First-principles data

| compound | symmetry | system | functional | remark | result |
|---|---|---|---|---|---|
| GaS | R-3m | Br on S's site | r²SCAN+rVV10 with HSE06 band edges | further charges may be stable | zero phonon line (hole capture at charge -1) 1.67 eV; relaxation energy (hole capture at charge -1) 0.77 eV; mean phonon energy (hole capture at charge -1) 19 meV; classical barrier to nonradiative capture (hole capture at charge -1) 0.27 eV; emission peak if radiative (hole capture at charge -1) 0.90 eV; emission width at 300 K (hole capture at charge -1) 0.48 eV |
| ε-MoO$_{3}$ | - | S at the O position ($\mathrm{S_{O}}$), site 2e at 0.6 0.25 0.18 | r²SCAN+rVV10 with HSE06 band edges | - | zero phonon line (electron capture at charge +4) 1.81 eV; relaxation energy (electron capture at charge +4) 0.18 eV; mean phonon energy (electron capture at charge +4) 69 meV; lower bound on the Huang Rhys factor (electron capture at charge +4) 2.6; classical barrier to nonradiative capture (electron capture at charge +4) 3.65 eV; emission peak if radiative (electron capture at charge +4) 1.63 eV |
| K2SrP4O12 | I-4 | F on O's site, site 8g at 0.11 0.69 0.04 | r²SCAN with HSE06 band edges | - | zero phonon line (hole capture at charge -1) 4.47 eV; relaxation energy (hole capture at charge -1) 2.67 eV; mean phonon energy (hole capture at charge -1) 45 meV; lower bound on the Huang Rhys factor (hole capture at charge -1) 59.9; classical barrier to nonradiative capture (hole capture at charge -1) 0.30 eV; emission peak if radiative (hole capture at charge -1) 1.80 eV |
| sulvanite-type Cu3VTe4 | - | Sm on Cu's site | r²SCAN+rVV10 with HSE06 band edges | - | zero phonon line (hole capture at charge 0) 0.58 eV; relaxation energy (hole capture at charge 0) 0.12 eV; emission peak if radiative (hole capture at charge 0) 0.46 eV; emission width at 300 K (hole capture at charge 0) 0.19 eV |
| AgIn$_{3}$P$_{2}$Se$_{2}$ | P-4m2 | In vacancy ($\mathrm{V_{In}}$), site 1d at 0 0 0.5 | r²SCAN+rVV10 with HSE06 band edges | - | zero phonon line (hole capture at charge 0) 0.66 eV; relaxation energy (hole capture at charge 0) 0.25 eV; mean phonon energy (hole capture at charge 0) 15 meV; classical barrier to nonradiative capture (hole capture at charge 0) 0.16 eV; emission peak if radiative (hole capture at charge 0) 0.41 eV; emission width at 300 K (hole capture at charge 0) 0.27 eV |
| Sr$_{2}$SnO$_{4}$ | Cmce | Cr at the Sn position ($\mathrm{Cr_{Sn}}$) | r²SCAN with HSE06 band edges | - | zero phonon line (hole capture at charge -1) 2.49 eV; relaxation energy (hole capture at charge -1) 0.89 eV; mean phonon energy (hole capture at charge -1) 68 meV; lower bound on the Huang Rhys factor (hole capture at charge -1) 13.0; classical barrier to nonradiative capture (hole capture at charge -1) 0.72 eV; emission peak if radiative (hole capture at charge -1) 1.60 eV |
| scheelite LaNbO$_{4}$ | - | F at the O position ($\mathrm{F_{O}}$) | r²SCAN with HSE06 band edges | - | zero phonon line (hole capture at charge 0) 4.28 eV; relaxation energy (hole capture at charge 0) 0.95 eV; mean phonon energy (hole capture at charge 0) 76 meV; lower bound on the Huang Rhys factor (hole capture at charge 0) 12.5; classical barrier to nonradiative capture (hole capture at charge 0) 2.94 eV; emission peak if radiative (hole capture at charge 0) 3.34 eV |
| MgSnN$_{2}$ | I-42d | Al at the Sn position ($\mathrm{Al_{Sn}}$) | r²SCAN with HSE06 band edges | further charges may be stable | zero phonon line (electron capture at charge 0) 1.46 eV; relaxation energy (electron capture at charge 0) 0.49 eV; mean phonon energy (electron capture at charge 0) 59 meV; lower bound on the Huang Rhys factor (electron capture at charge 0) 8.3; classical barrier to nonradiative capture (electron capture at charge 0) 0.48 eV; emission peak if radiative (electron capture at charge 0) 0.97 eV |
| B-Ta2O5 | C2/c | Cr on Ta's site | hybrid DFT (HSE06) | - | zero phonon line (electron capture at charge -1) 2.77 eV; relaxation energy (electron capture at charge -1) 1.21 eV; mean phonon energy (electron capture at charge -1) 87 meV; lower bound on the Huang Rhys factor (electron capture at charge -1) 13.9; classical barrier to nonradiative capture (electron capture at charge -1) 0.50 eV; emission peak if radiative (electron capture at charge -1) 1.56 eV |
| SrO2 | Pnma | F on O's site, site 4c at 0.37 0.25 0.57 | r²SCAN with HSE06 band edges | further charges may be stable | zero phonon line (electron capture at charge 0) 2.63 eV; relaxation energy (electron capture at charge 0) 1.37 eV; mean phonon energy (electron capture at charge 0) 93 meV; lower bound on the Huang Rhys factor (electron capture at charge 0) 14.8; classical barrier to nonradiative capture (electron capture at charge 0) 0.29 eV; emission peak if radiative (electron capture at charge 0) 1.26 eV |
| hexagonal Al$_{4}$SiC$_{4}$ | - | C self-interstitial ($\mathrm{C_{i}}$) | r²SCAN with HSE06 band edges | further charges may be stable | zero phonon line (hole capture at charge 0) 1.11 eV; relaxation energy (hole capture at charge 0) 0.50 eV; mean phonon energy (hole capture at charge 0) 80 meV; lower bound on the Huang Rhys factor (hole capture at charge 0) 6.2; classical barrier to nonradiative capture (hole capture at charge 0) 0.18 eV; emission peak if radiative (hole capture at charge 0) 0.61 eV |
| CaMg$_{3}$SiN$_{4}$ | I4$_{1}$/a | Si vacancy ($\mathrm{V_{Si}}$) | r²SCAN with HSE06 band edges | further charges may be stable | zero phonon line (hole capture at charge -1) 1.91 eV; relaxation energy (hole capture at charge -1) 0.85 eV; mean phonon energy (hole capture at charge -1) 60 meV; lower bound on the Huang Rhys factor (hole capture at charge -1) 14.3; classical barrier to nonradiative capture (hole capture at charge -1) 0.33 eV; emission peak if radiative (hole capture at charge -1) 1.06 eV |